Calculations on BiGaBa2Sb (Pmmn) with r2SCAN+rVV10 yield an ε_1 at 633 nm of 6.7 and an imaginary relative permittivity (2nk) at 633 nm of 10.
With HSE06, we obtain for Cr2HgO7 (P32) a calculated smallest direct gap of 3.44 eV, a calculated electronic band gap E_g with SOC included of 3.16 eV and a calculated minimum vertical band gap in the presence of SOC of 3.40 eV.
Calculations on In4YCaO8 (R3m) with r²SCAN yield a R(450 nm) of 7 %, a R(550 nm) of 3 %, a R(633 nm) of 7 % and a R(650 nm) of 9 %.
With r²SCAN, we obtain for Ni4Y3Ge2Si2 (Immm) a R(450 nm) of 47 %, a R(550 nm) of 45 %, a R(633 nm) of 47 % and a R(650 nm) of 48 %.
Calculations on SrMnRuGe2 (I-4m2) with r²SCAN yield a L* of 73, an a* (CIELAB colour) of -1, a CIELAB b* (+ yellow, − blue) of 1 and a chroma (C*_ab) of 1.
With r²SCAN, we obtain for AlIr2Mg (P4/mmm) a R(450 nm) of 46 %, a R(550 nm) of 46 %, a R(633 nm) of 42 % and a R(650 nm) of 41 %.
With r²SCAN, we obtain for ZnAuPdNi (F-43m) a wavelength at the reflectance minimum of 630 nm and a R_min at the reflectivity dip of 51 %.
Calculations on SrHfB2O6 (R-3) with r²SCAN yield a C11 of 255 GPa, a C12 of 77.4 GPa, a C13 of 76.9 GPa, a C33 of 115 GPa, a C44 of 37.1 GPa and a C14 of 17.0 GPa.
With r²SCAN, we obtain for GaPd6W (P4/mmm) a net magnetization of 0.09 Bohr magnetons per atom.
Calculations on CoPtSi4 (P4/mmm) with r²SCAN yield a distance between the nearest cobalt and silicon atoms of 2.31 Å and a distance between the nearest platinum and silicon atoms of 2.48 Å.
With r²SCAN, we obtain for LaY2Rh2 (Cmcm) a (ρλ)_max (worst transport axis) of 30.9 ×10⁻¹⁶ Ω m².
With r2SCAN+rVV10, we obtain for Ba2LaSnS5 (Cmc21) a Ba 5d PDOS at E_F (states/eV/Ba atom) of 0.008, a La 5d PDOS at E_F (states/eV/La atom) of 0.019, a La 4f PDOS at E_F (states/eV/La atom) of 0.003, a Sn 5s PDOS at E_F (states/eV/Sn atom) of 0.16, a Sn 5p PDOS at E_F (states/eV/Sn atom) of 0.047 and a S 3p PDOS at E_F (states/eV/S atom) of 0.040.